First-principles data

formula	case	method	remark	core-level O 1s binding-energy shift (relative to its element's mean in the defect-free film) [eV]
amorphous InGaZnO₄	O atom (neighbours Ga at 1.87 Å (which has 4 O), Ga at 1.92 Å (4 O), In at 2.11 Å (5 O); 2.56 Å from the defect) at an O vacancy (charge +2; the missing O was bonded to 2 In and 2 Ga; nearest metals Ga at 2.2 Å, In at 2.3 Å, Ga at 2.3 Å, In at 2.7 Å and Zn at 3.0 Å)	LAK ΔSCF on r2SCAN geometries	not checked against measurements; a learned potential made the glass; includes a lasting rearrangement of the glass; without the cell's charged background, about 0.2 eV higher per unit of positive charge	0.75